Crystal & Space group & Case & Theory & Remark & Result \\
\hline
titanium disilicide & No. 63 & B trapped at a vacancy of Ti, B with 3 Si and 3 Ti neighbors, host Si shifted off the regular lattice positions & r2SCAN meta-GGA & rough, from a coarse k-mesh & relaxation volume -3.5 Å³ \\
4H-silicon carbide & - & N substitutional on C complexed with a P substitutional on C, most favourable atomic arrangement for each defect charge & r2SCAN meta-GGA & not checked against measurements & relaxation volume (charge 0) 10.7 Å³; slope of the formation energy with tensile biaxial strain in the (001) plane (charge 0) -305 meV/%; slope of the formation energy with tensile strain under uniaxial stress along [100] (charge 0, minimum over orientations) -138 meV/%; slope of the formation energy with tensile strain under uniaxial stress along [100] (charge 0, maximum over orientations) -90 meV/% \\
silicon-I & - & substitutional S dopant complexed with a Ni interstitial, most favourable atomic arrangement for each defect charge & DD-r2SCAN & - & relaxation volume (charge +2, Fermi level at the valence band top) 6.8 Å³; relaxation volume (charge +2, Fermi level at the conduction band bottom) 1.3 Å³; slope of the formation energy with tensile biaxial strain in the (001) plane (charge +2, Fermi level at the valence band top, minimum over orientations) -66 meV/%; slope of the formation energy with tensile biaxial strain in the (001) plane (charge +2, Fermi level at the valence band top, maximum over orientations) -32 meV/%; slope of the formation energy with tensile strain under uniaxial stress along [110] (charge +2, Fermi level at the valence band top, minimum over orientations) -57 meV/%; slope of the formation energy with tensile strain under uniaxial stress along [110] (charge +2, Fermi level at the valence band top, maximum over orientations) -5 meV/% \\
wurtzite gallium nitride & - & Sc substitutional on Ga complexed with a Be interstitial, most favourable atomic arrangement for each defect charge & HSE06 hybrid DFT & not checked against measurements & relaxation volume (charge +2, Fermi level at the valence band top) 12.4 Å³; relaxation volume (charge +2, Fermi level at the conduction band bottom) 24.6 Å³; slope of the formation energy with tensile biaxial strain in the (001) plane (charge +2, Fermi level at the valence band top) -266 meV/%; slope of the formation energy with tensile strain under uniaxial stress along [100] (charge +2, Fermi level at the valence band top, minimum over orientations) -100 meV/%; slope of the formation energy with tensile strain under uniaxial stress along [100] (charge +2, Fermi level at the valence band top, maximum over orientations) -71 meV/% \\
zircon-type hafnium silicate & - & Y substitutional on Hf complexed with an O-site vacancy, most favourable atomic arrangement for each defect charge & HSE06 hybrid DFT & the pair may not be bound; not checked against measurements & relaxation volume (charge -2, Fermi level at the valence band top) 7.0 Å³; relaxation volume (charge -2, Fermi level at the conduction band bottom) -0.9 Å³ \\
θ-alumina & No. 12 & Ta interstitial, in the most stable geometry along its diffusion pathway & HSE06 hybrid DFT & a rival form or path lies close; not checked against measurements & relaxation volume (charge +2, Fermi level at the valence band top) 23.0 Å³; relaxation volume (charge +2, Fermi level at the conduction band bottom) 37.6 Å³ \\
cubic gallium arsenide & - & Ir interstitial, most favourable atomic arrangement for each defect charge & HSE06 hybrid DFT & the spin is unsure & relaxation volume (charge +1, Fermi level at the valence band top) 19.3 Å³; relaxation volume (charge +1, Fermi level at the conduction band bottom) 38.1 Å³; slope of the formation energy with tensile biaxial strain in the (001) plane (charge +1, Fermi level at the valence band top, minimum over orientations) -127 meV/%; slope of the formation energy with tensile biaxial strain in the (001) plane (charge +1, Fermi level at the valence band top, maximum over orientations) -45 meV/%; slope of the formation energy with tensile strain under uniaxial stress along [110] (charge +1, Fermi level at the valence band top, minimum over orientations) -89 meV/%; slope of the formation energy with tensile strain under uniaxial stress along [110] (charge +1, Fermi level at the valence band top, maximum over orientations) 4 meV/% \\
iridium monosilicide & No. 62 & Br trapped at a vacancy of Si, Br coordinated by 6 Ir and 4 Si & r2SCAN meta-GGA & rough, from a coarse k-mesh & relaxation volume 8.6 Å³ \\
ZnTe & F-43m & Ge on Zn's site, in its lowest form at each charge & r2SCAN meta-GGA & not checked against measurements & relaxation volume (charge 0) 17.6 Å³; slope of the formation energy with tensile biaxial strain in the (001) plane (charge 0) -50 meV/%; slope of the formation energy with tensile strain under uniaxial stress along [110] (charge 0) -25 meV/% \\
HfZrO4 & Pc & N on O's site next to Sc on Hf's site, an ordered alloy, in its lowest form at each charge & r2SCAN meta-GGA & not checked against measurements & relaxation volume (charge +1, Fermi level at the valence band top) 4.7 Å³; relaxation volume (charge +1, Fermi level at the conduction band bottom) 6.8 Å³ \\
dimolybdenum carbide & No. 60 & N trapped at a vacancy of Mo, N with 5 Mo in its coordination shell, host C pushed out of the lattice sites & r2SCAN meta-GGA & rough, from a coarse k-mesh & relaxation volume 0.0 Å³ \\
Al$_2$Ti & No. 65 & O interstitial complexed with an Al-site vacancy, 2b-site Al vacancy (a shorter than b) & r2SCAN meta-GGA & - & relaxation volume (216-site supercell) -0.9 Å³; distance from the defect atom to the nearest Al atom 1.97 Å; distance from the O defect atom to the center of the vacant site 2.04 Å; Bader charge of the O defect atom -1.68 e \\
tungsten disilicide & No. 139 & diffusion of interstitial F, F adjacent to 2 Si and 1 W at the highest saddle for diffusion parallel to the (001) plane & r2SCAN meta-GGA & rough, from a coarse k-mesh & relaxation volume 14.4 Å³ \\
gallium antimonide-I & - & Ga-on-Sb antisite complexed with a Sb-site vacancy, most favourable atomic arrangement for each defect charge & HSE06 hybrid DFT & not checked against measurements & relaxation volume (charge 0) -21.3 Å³; slope of the formation energy with tensile biaxial strain in the (001) plane (charge 0, minimum over orientations) 41 meV/%; slope of the formation energy with tensile biaxial strain in the (001) plane (charge 0, maximum over orientations) 126 meV/%; slope of the formation energy with tensile strain under uniaxial stress along [110] (charge 0, minimum over orientations) -15 meV/%; slope of the formation energy with tensile strain under uniaxial stress along [110] (charge 0, maximum over orientations) 137 meV/% \\
wurtzite aluminum nitride & - & Mg substitutional on Al complexed with an Y substitutional on Al, most favourable atomic arrangement for each defect charge & HSEsol & not checked against measurements & relaxation volume (charge 0) 15.8 Å³; slope of the formation energy with tensile biaxial strain in the (001) plane (charge 0) -429 meV/%; slope of the formation energy with tensile strain under uniaxial stress along [100] (charge 0, minimum over orientations) -155 meV/%; slope of the formation energy with tensile strain under uniaxial stress along [100] (charge 0, maximum over orientations) -143 meV/% \\
monoclinic ZrO2 & P21/c & Ca on Zr's site next to Ta on Zr's site, in its lowest form at each charge & r2SCAN meta-GGA & not checked against measurements & relaxation volume (charge -2, Fermi level at the valence band top) 6.0 Å³; relaxation volume (charge -2, Fermi level at the conduction band bottom) 5.7 Å³ \\
molybdenum disilicide & No. 139 & Cl trapped at a vacancy of Mo, chlorine with 5 Si in its first coordination shell & r2SCAN meta-GGA & rough, from a coarse k-mesh & relaxation volume 9.4 Å³ \\
rhombohedral LaAlO3 & R-3c & Ca on La's site next to interstitial H, in its lowest form at each charge & HSEsol & rough, as the host's stress is far from linear; not checked against measurements & relaxation volume (charge 0) 1.0 Å³; slope of the formation energy with tensile biaxial strain in the (001) plane (charge 0) -42 meV/%; slope of the formation energy with tensile strain under uniaxial stress along [100] (charge 0, minimum over orientations) -24 meV/%; slope of the formation energy with tensile strain under uniaxial stress along [100] (charge 0, maximum over orientations) 1 meV/% \\
zircon-type ZrSiO$_4$ & - & Al substitutional on Si complexed with a F substitutional on O, most favourable atomic arrangement for each defect charge & HSEsol & not checked against measurements & relaxation volume (charge 0) 4.1 Å³; slope of the formation energy with tensile biaxial strain in the (001) plane (charge 0) -27 meV/%; slope of the formation energy with tensile strain under uniaxial stress along [100] (charge 0, minimum over orientations) -41 meV/%; slope of the formation energy with tensile strain under uniaxial stress along [100] (charge 0, maximum over orientations) 15 meV/% \\
β-Ga2O3 & C2/m & Cl on O's site next to Zn on Ga's site, in its lowest form at each charge & r2SCAN meta-GGA & not checked against measurements & relaxation volume (charge 0) 10.9 Å³; slope of the formation energy with tensile biaxial strain in the (001) plane (charge 0) -151 meV/%; slope of the formation energy with tensile strain under uniaxial stress along [100] (charge 0) -20 meV/% \\
rutile germanium dioxide & - & Ta interstitial, in the most stable geometry along its diffusion pathway & DFT (PBEsol) & a rival form or path lies close; not checked against measurements & relaxation volume (charge +3, Fermi level at the valence band top) 32.6 Å³; relaxation volume (charge +3, Fermi level at the conduction band bottom) 57.3 Å³ \\
TiAlN2 & I41/amd & interstitial Cl, another low site, Cl takes a site of N and pushes that atom out, Cl next to 3 Al and 3 Ti and 5 N, host N displaced off the lattice sites, 0.24 Å from the nearest ideal N site & r2SCAN meta-GGA & rough, from a coarse k-mesh & relaxation volume 21.9 Å³ \\
fcc nickel & - & Mg–vacancy pair, in the most stable geometry along its diffusion pathway & DFT (PBEsol) & the same calculation in RPBE missed its lab check & relaxation volume 0.9 Å³ \\
bixbyite indium oxide & - & N substitutional on O complexed with a Zn substitutional on In, most favourable atomic arrangement for each defect charge & DD-r2SCAN & not checked against measurements & relaxation volume (charge +2, Fermi level at the valence band top) 4.6 Å³; relaxation volume (charge +2, Fermi level at the conduction band bottom) 16.0 Å³ \\